Formula & Space group & Functional & Remark & Semilocal ionisation energy [eV] & Semilocal electron affinity [eV] \\
\hline
Cs2NaSiSe(001) surface & P-42m & r2SCAN+rVV10 & - & 1.77 & 0.06 \\
Ba2AlTaO6(110) surface & Fm-3m & r2SCAN+rVV10 & about 2.8 eV less on a face of like energy & 6.59 & 2.46 \\